Simulation summary

SiOCH, modeled as methylated amorphous SiO2 with 2.8 Si-CH3 and 1.4 OH per nm², reaction OH* + MeSO3H → O3SMe* + H2O (MeSO3H = methanesulfonic acid), lateral cell area 1.45 nm², under 10 Pa of gas by transition-state theory on optB88-vdW//r²SCAN+rVV10 (remark: r2SCAN+rVV10 missed its lab check on sticking probabilities; a higher saddle may lie on the way; a lower path may exist; one patch of a glass that a learned potential made; the saddle covers only part of the step; the slab may have a lower form) → log10 of the net rate per site in s⁻¹ at 150 °C, ignoring competing reactions -1.1, log10 of the net rate per site in s⁻¹ at 250 °C, ignoring competing reactions -1.1, log10 of the net rate per site in s⁻¹ at 350 °C, ignoring competing reactions -1.1, log10 of the net rate per site in s⁻¹ at 450 °C, ignoring competing reactions -1.1
amorphous Si3N4, surface groups: 4.3 NH2/nm² + 4.3 NH/nm², reaction Ru(chd)(CO)3 → RuC9H8O3(NH2)* (in which the surface's Si-N bond parts, with what it took from the surface in brackets; Ru(chd)(CO)3 = tricarbonyl(1,3-cyclohexadiene)ruthenium) at a full inhibitor layer of acetylacetone (enol) (bound by Hacac + NH2* → C5H7O2* + NH3; 3.4 per nm²), less one molecule per cell,, lateral cell area 1.16 nm², under 10 Pa of gas by transition-state theory on r²SCAN+rVV10 (remark: not checked against measurements; a lower path may exist; its edge-sharing tetrahedra may be unusually reactive; one patch of a glass that a learned potential made; the product can fall back, so it assumes a further step that takes 1 s; the slab has a lower form; with estimated vibrations) → log10 of the net rate per site in s⁻¹ at 150 °C, ignoring competing reactions -19.9, log10 of the net rate per site in s⁻¹ at 250 °C, ignoring competing reactions -19.1, log10 of the net rate per site in s⁻¹ at 350 °C, ignoring competing reactions -18.6
amorphous InGaZnO4 with 6.9 OH per nm², reaction O-H* + HfCl4 → O-HfCl3* + HCl at a full inhibitor layer of aniline (bound by aniline + OH* → C6H6N* + H2O; 4.3 per nm²), less one molecule per cell,, 1.16 nm² cell, gas at 10 Pa by transition-state theory on rev-vdW-DF2//r²SCAN+rVV10 (remark: not checked against measurements; from a constrained structure, not a true saddle; one patch of a glass that a learned potential made; the slab has a lower form; with estimated vibrations) → log10 of the net rate per site in s⁻¹ at 150 °C, ignoring competing reactions -0.1, log10 of the net rate per site in s⁻¹ at 250 °C, ignoring competing reactions -0.5, log10 of the net rate per site in s⁻¹ at 350 °C, ignoring competing reactions -0.7
clean Cu(111) surface, reaction [C5H7O2]* + Hf(NMe2)4 → NMe2* + [C5H7O2]Hf(NMe2)3* (Hf(NMe2)4 = tetrakis(dimethylamido)hafnium) at a full inhibitor layer of acetylacetone (enol) (bound by Hacac → C5H7O2* + ½ H2; 2.7 per nm²), lateral cell area 1.48 nm², under 10 Pa of gas by transition-state theory on optB88-vdW//r²SCAN+rVV10 (remark: not checked against measurements; a product has no bond to the surface, and might desorb; an unconfirmed saddle; includes a rearrangement of the surface; the product can fall back, so it assumes a further step that takes 1 s; with estimated vibrations) → log10 of the net rate per site in s⁻¹ at 150 °C, ignoring competing reactions 2.2, log10 of the net rate per site in s⁻¹ at 250 °C, ignoring competing reactions -1.2, log10 of the net rate per site in s⁻¹ at 350 °C, ignoring competing reactions -3.9
clean Ru(0001) surface, reaction HfCpCl3 → Hf(C5H5)Cl2* + Cl* (HfCpCl3 = trichloro(cyclopentadienyl)hafnium) at a full inhibitor layer of bis(dimethylamino)dimethylsilane (bound by SiMe2(NMe2)2 → SiC6H17N2* + ½ H2; 1.9 per nm²), less one molecule per cell,, lateral cell area 1.57 nm², under 10 Pa of gas by transition-state theory on optB88-vdW//r²SCAN+rVV10 (remark: not checked against measurements; the product can fall back, so it assumes a further step that takes 1 s; with estimated vibrations) → log10 of the net rate per site in s⁻¹ at 150 °C, ignoring competing reactions 1.3, log10 of the net rate per site in s⁻¹ at 250 °C, ignoring competing reactions 1.2, log10 of the net rate per site in s⁻¹ at 350 °C, ignoring competing reactions 1.0
amorphous Al2O3 with 7.2 OH/nm², reaction [C4H9O3P]H* + MoF6 → [C4H9O3P]MoF5* + HF at a full inhibitor layer of butylphosphonic acid (bound by BuPO3H2 + OH* → PC4H10O3* + H2O; 5.4 per nm²), lateral cell area 1.11 nm², under 10 Pa of gas by transition-state theory on optB88-vdW//r²SCAN+rVV10 (remark: not checked against measurements; one patch of a glass that a learned potential made; the reference layer relaxed to a lower form; the slab has a lower form; with estimated vibrations) → log10 of the net rate per site in s⁻¹ at 250 °C, ignoring competing reactions -11.1, log10 of the net rate per site in s⁻¹ at 400 °C, ignoring competing reactions -8.7, log10 of the net rate per site in s⁻¹ at 550 °C, ignoring competing reactions -7.1
clean W(110) surface, reaction Hf(OtBu)4 → Hf(OtBu)3* + OtBu* (Hf(OtBu)4 = tetrakis(tert-butoxo)hafnium) at a full inhibitor layer of 3-hexyne (bound by hexyne → C6H9* + ½ H2; 3.4 per nm²), lateral cell area 1.48 nm², under 10 Pa of gas by transition-state theory on rev-vdW-DF2//r²SCAN+rVV10 (remark: not checked against measurements; a surface atom is drawn up, over an unknown barrier; from a constrained structure, not a true saddle; the final products' energy is unknown; with estimated vibrations) → log10 of the net rate per site in s⁻¹ at 150 °C, ignoring competing reactions -64.4, log10 of the net rate per site in s⁻¹ at 250 °C, ignoring competing reactions -53.5, log10 of the net rate per site in s⁻¹ at 350 °C, ignoring competing reactions -46.1
amorphous TiO2 with 4.1 OH/nm², reaction O-H* + MoCl5 → O-MoCl4* + HCl at a full inhibitor layer of bis(dimethylamino)dimethylsilane (bound by SiMe2(NMe2)2 + H* → SiC4H12N* + C2H7N; 2.0 per nm²), lateral cell area 1.46 nm², under 10 Pa of gas by transition-state theory on r²SCAN+rVV10 (remark: not checked against measurements; one patch of a glass that a learned potential made; the adsorbed precursor is ionized, so this holds only at about one per cell; with estimated vibrations) → log10 of the net rate per site in s⁻¹ at 250 °C, ignoring competing reactions 3.1, log10 of the net rate per site in s⁻¹ at 400 °C, ignoring competing reactions 2.4, log10 of the net rate per site in s⁻¹ at 550 °C, ignoring competing reactions 1.9